{"compound": "hexagonal WMoSe4", "space_group": "P-6m2, hexagonal", "system": "+3% (0001) biaxial strain", "method": "PET-OMat-S+D3(BJ) (machine-learned potential)", "strain-induced change in total energy [meV per atom]": 23.27, "average of the two in-plane principal stresses (tension taken as positive) [GPa]": 6.010}
{"compound": "monoclinic AlCl3", "space_group": "C2/m, monoclinic", "system": "-2% (001) biaxial strain", "method": "PBEsol+D3", "strain-induced change in total energy [meV per atom]": 6.931, "average of the two in-plane principal stresses (tension taken as positive) [GPa]": -2.233}
{"compound": "monoclinic InGa5P3As3", "space_group": "Cm, monoclinic", "system": "-2.25% biaxial (001) strain at constant perpendicular cell length", "method": "GFN1-xTB (tight binding)", "strain-induced change in total energy [meV per atom]": 12.05, "average of the two in-plane principal stresses (tension taken as positive) [GPa]": -3.832}
{"compound": "cubic Ba2BiTaO6", "system": "uniaxial strain ε = +3% along [111]", "method": "AM05", "strain-induced change in total energy [meV per atom]": 3.355, "uniaxial stress σ (positive in tension) [GPa]": 2.123}
{"compound": "rhombohedral Lu4Ti3O12", "space_group": "R-3, rhombohedral", "system": "-3% biaxial (0001) strain at constant perpendicular cell length", "method": "DFT-r2SCAN", "strain-induced change in total energy [meV per atom]": 38.03, "average of the two in-plane principal stresses (tension taken as positive) [GPa]": -18.58}
{"compound": "orthorhombic ZrGeO4", "space_group": "Pmn21, orthorhombic", "system": "+3% (100) biaxial strain", "method": "rigid-ion Morse (force field)", "strain-induced change in total energy [meV per atom]": 27.83, "average of the two in-plane principal stresses (tension taken as positive) [GPa]": 12.74}
{"compound": "In3P2As", "space_group": "P3m1", "system": "+2% biaxial strain in the (0001) plane, other dimensions held", "method": "PBE+D3", "strain-induced change in total energy [meV per atom]": 8.863, "average of the two in-plane principal stresses (tension taken as positive) [GPa]": 2.527}
{"compound": "famatinite Ga3AlAs4", "system": "+1.5% biaxial (100) strain at constant perpendicular cell length", "method": "PET-OMat-S (machine-learned potential)", "strain-induced change in total energy [meV per atom]": 4.505, "average of the two in-plane principal stresses (tension taken as positive) [GPa]": 1.978}
{"compound": "WMo3S6Se2", "space_group": "P3m1", "system": "+2% biaxial strain in the (0001) plane", "method": "GFN1-xTB (tight binding)", "remark": "doubtful: it relaxed to a cell whose proportions differ from the given one's by over 8%", "strain-induced change in total energy [meV per atom]": 8.083, "average of the two in-plane principal stresses (tension taken as positive) [GPa]": 3.487}
{"compound": "monoclinic Cd4Se3Te", "space_group": "Cm, monoclinic", "system": "strained +3.38% in shear between [010] and [100]", "method": "DFT-PBEsol", "strain-induced change in total energy [meV per atom]": 1.161, "τ [GPa]": 0.370}
{"compound": "tetragonal Ta2W2Mo", "space_group": "I4mm, tetragonal", "system": "+3% biaxial (001) strain at constant perpendicular cell length", "method": "PET-OMat-S (machine-learned potential)", "strain-induced change in total energy [meV per atom]": 48.77, "average of the two in-plane principal stresses (tension taken as positive) [GPa]": 14.57}
{"compound": "γ-Si3N4", "space_group": "Fd-3m", "system": "-1.2% biaxial strain in the (001) plane", "method": "PET-OMat-S+D3(BJ) (machine-learned potential)", "strain-induced change in total energy [meV per atom]": 4.604, "average of the two in-plane principal stresses (tension taken as positive) [GPa]": -7.522}
{"compound": "tetragonal RhPtPb4", "space_group": "I422, tetragonal", "system": "strained +2.25% in shear between [001] and [110]", "method": "PET-OMAD-S (machine-learned potential)", "strain-induced change in total energy [meV per atom]": 0.628, "τ [GPa]": 0.406}
{"compound": "trigonal LiScS2", "space_group": "P3m1, trigonal", "system": "+0.5% (0001) biaxial strain", "method": "PBE+D3(BJ)", "strain-induced change in total energy [meV per atom]": 0.204, "average of the two in-plane principal stresses (tension taken as positive) [GPa]": 0.407}
{"compound": "La2TiO5", "space_group": "Pnma", "system": "+2.4% uniaxial strain along [100]", "method": "PET-OMat-S+D3(BJ) (machine-learned potential)", "strain-induced change in total energy [meV per atom]": 3.069, "uniaxial stress σ (positive in tension) [GPa]": 2.708}
{"compound": "In2PAs", "space_group": "P-4m2", "system": "+1% biaxial strain in the (110) plane", "method": "DFT-PBE", "strain-induced change in total energy [meV per atom]": 1.168, "average of the two in-plane principal stresses (tension taken as positive) [GPa]": 0.698}
{"compound": "monoclinic InNbO2Te2", "space_group": "P21, monoclinic", "system": "uniaxial strain ε = -2% along [001]", "method": "PET-OMat-S (machine-learned potential)", "strain-induced change in total energy [meV per atom]": 1.453, "uniaxial stress σ (positive in tension) [GPa]": -1.013}
{"compound": "Sb2Se2Te", "space_group": "R-3m", "system": "+1% biaxial strain in the (0001) plane", "method": "PET-OMat-S+D3(BJ) (machine-learned potential)", "strain-induced change in total energy [meV per atom]": 1.150, "average of the two in-plane principal stresses (tension taken as positive) [GPa]": 0.603}
{"compound": "PtNiGeSi", "space_group": "Pmn21", "system": "+2.4% biaxial strain in the (001) plane, other dimensions held", "method": "PET-OMat-S (machine-learned potential)", "strain-induced change in total energy [meV per atom]": 16.13, "average of the two in-plane principal stresses (tension taken as positive) [GPa]": 6.919}
{"compound": "cubic Ti4Co7Ge6", "space_group": "Im-3m, cubic", "system": "uniaxial strain ε = +1% along [111]", "method": "DFT-PBEsol", "strain-induced change in total energy [meV per atom]": 1.182, "uniaxial stress σ (positive in tension) [GPa]": 2.989}
{"compound": "monoclinic Ge8SSe7", "space_group": "Pm, monoclinic", "system": "uniaxial strain ε = +1.2% along [010]", "method": "rev-vdW-DF2", "strain-induced change in total energy [meV per atom]": 0.504, "uniaxial stress σ (positive in tension) [GPa]": 0.578}
{"compound": "BaCd4La", "space_group": "F-43m", "system": "+1.5% uniaxial strain along [001]", "method": "PET-OMAD-S (machine-learned potential)", "strain-induced change in total energy [meV per atom]": 0.897, "uniaxial stress σ (positive in tension) [GPa]": 0.723}
{"compound": "trigonal C3Si", "space_group": "P3m1, trigonal", "system": "strained +3.6% in shear between [0001] and [1-100]", "method": "DFT-PBEsol", "strain-induced change in total energy [meV per atom]": 6.601, "τ [GPa]": 7.296}
{"compound": "zinc-blende ZnSe", "system": "-1% (111) biaxial strain", "method": "WC", "strain-induced change in total energy [meV per atom]": 2.486}
{"compound": "monoclinic InGaAl2N4", "space_group": "Pm, monoclinic", "system": "uniaxial ε_[100] = +1.5%, ε_⊥ = 0", "method": "PET-OMAD-S+D3(BJ) (machine-learned potential)", "strain-induced change in total energy [meV per atom]": 2.746, "uniaxial stress σ (positive in tension) [GPa]": 4.990}
{"compound": "orthorhombic La2YAl3O9", "space_group": "Cmmm, orthorhombic", "system": "+2.4% (001) biaxial strain", "method": "SevenNet-0 (machine-learned potential)", "strain-induced change in total energy [meV per atom]": 12.78, "average of the two in-plane principal stresses (tension taken as positive) [GPa]": 7.624}
{"compound": "monoclinic HfNb5N6", "space_group": "C2/m, monoclinic", "system": "uniaxial ε_[100] = -3.6%, ε_⊥ = 0", "method": "MACE-MPA-0 (machine-learned potential)", "strain-induced change in total energy [meV per atom]": 21.73, "uniaxial stress σ (positive in tension) [GPa]": -17.99}
{"compound": "trigonal WMoAl10", "space_group": "P312, trigonal", "system": "uniaxial strain ε = +1% along [1-100]", "method": "EAM (force field)", "strain-induced change in total energy [meV per atom]": 0.331, "uniaxial stress σ (positive in tension) [GPa]": 0.601}
{"compound": "monoclinic Ga3AlP3As", "space_group": "Cm, monoclinic", "system": "+1.5% (010) biaxial strain", "method": "GFN1-xTB (tight binding)", "strain-induced change in total energy [meV per atom]": 4.166, "average of the two in-plane principal stresses (tension taken as positive) [GPa]": 1.968}
{"compound": "hexagonal close-packed Pd", "system": "-2% (10-10) biaxial strain", "method": "EAM (force field)", "strain-induced change in total energy [meV per atom]": 9.773, "average of the two in-plane principal stresses (tension taken as positive) [GPa]": -5.318}
{"compound": "monoclinic MoAs2", "space_group": "C2/m, monoclinic", "system": "strained +5.4% in shear between [001] and [010]", "method": "PET-MAD-S 1.6 (machine-learned potential)", "strain-induced change in total energy [meV per atom]": 12.95, "τ [GPa]": 4.439}
{"compound": "rhombohedral In3GaSe2S2", "space_group": "R3m, rhombohedral", "system": "+3% biaxial (0001) strain at constant perpendicular cell length", "method": "MACE-MPA-0+D3(BJ) (machine-learned potential)", "strain-induced change in total energy [meV per atom]": 15.21, "average of the two in-plane principal stresses (tension taken as positive) [GPa]": 2.794}